DFT (PBEsol) gives C1 Ge1 Sn2 (P-4m2, #115) a D(E) averaged from about 0.4 eV below to about 0.4 eV above EF of 0.200 states/eV per atom.
DFT-LDA gives Cd substituting for Cu in NiCuAl (P3m1) (25% Cd) a D(E) averaged from about 0.4 eV below to about 0.4 eV above EF of 0.556 states/eV per atom.
DFT (PBE) gives a neutral Fe-on-Os antisite defect (FeOs) in Fe1 Ni6 Os1 (C2/m, #12) (32-atom cell) a D(E) averaged from about 0.4 eV below to about 0.4 eV above EF of 1.215 states/eV per atom, a spin polarization near EF of -23.23 %, a total spin magnetic moment of the cell of 23.81 μ_B and a largest local magnetic moment (spin contribution) of 2.962 μ_B.
PBE+D3 gives a neutral Sb-on-In antisite defect (SbIn) in β-Sn-type indium monoantimonide (32-atom cell) (remark: doubtful) a D(E) averaged from about 0.4 eV below to about 0.4 eV above EF of 0.454 states/eV per atom.
DFT-LDA gives ZrTiPb2 (Pmma) a D(E) averaged from about 0.4 eV below to about 0.4 eV above EF of 0.682 states/eV per atom.
DFT (PBEsol) predicts that As substituting for Ge (site 2 of 3) in Ge7Si (R3) (1 in 28) has a D(E) averaged from about 0.4 eV below to about 0.4 eV above EF of 0.243 states/eV per atom.
DFT-LDA gives CdO (Fm-3m) a D(E) averaged from about 0.4 eV below to about 0.4 eV above EF of 0.315 states/eV per atom.
DFT (PBEsol) predicts that a neutral Ag vacancy in MgAg2 (Cmcm) (36-atom cell) has a D(E) averaged from about 0.4 eV below to about 0.4 eV above EF of 0.330 states/eV per atom.
DFT (PBE) predicts that Sb replacing Ge (SbGe) (site 3 of 4) in C1 Ge1 Si2 (Cm, #8) (1 in 8) has a D(E) averaged from about 0.4 eV below to about 0.4 eV above EF of 0.161 states/eV per atom.
DFT-LDA predicts that ordered WAsI₀.₇₅Br₀.₂₅ (Pm, #6) has a D(E) averaged from about 0.4 eV below to about 0.4 eV above EF of 0.485 states/eV per atom.
GFN1-xTB (tight binding) predicts that As replacing Sn (AsSn) in ordered Sn₀.₁₂₅Si₀.₈₇₅ (P3m1, #156) (1 in 4) has a D(E) averaged from about 0.4 eV below to about 0.4 eV above EF of 0.174 states/eV per atom.
revTPSS gives NiCu9 (P-6m2) a D(E) averaged from about 0.4 eV below to about 0.4 eV above EF of 0.449 states/eV per atom, a spin polarization near EF of -6.97 % and a largest local magnetic moment (spin contribution) of 0.169 μ_B.
DFT (PBEsol) predicts that Al1 Mg1 (Pmma, #51) has a D(E) averaged from about 0.4 eV below to about 0.4 eV above EF of 0.398 states/eV per atom, an ω_max(Γ) of the simulation cell of 307.4 cm⁻¹ and a mixing energy relative to Mg and Al in the P63/mmc structure of 0.870 meV/atom.
DFT (PBEsol) predicts that Cr replacing Mo (CrMo) in Al5 Mo1 (R-3c, #167) (1 in 8) has a D(E) averaged from about 0.4 eV below to about 0.4 eV above EF of 0.265 states/eV per atom.
RPBE predicts that C1 Ge4 Pb1 Si3 Sn1 (Cm, #8) has a D(E) averaged from about 0.4 eV below to about 0.4 eV above EF of 0.183 states/eV per atom.
r2SCAN+rVV10 gives Ag replacing Au (AgAu) in η-AuSn₄ (Ccce, #68) (16.7% Ag) a D(E) averaged from about 0.4 eV below to about 0.4 eV above EF of 0.368 states/eV per atom.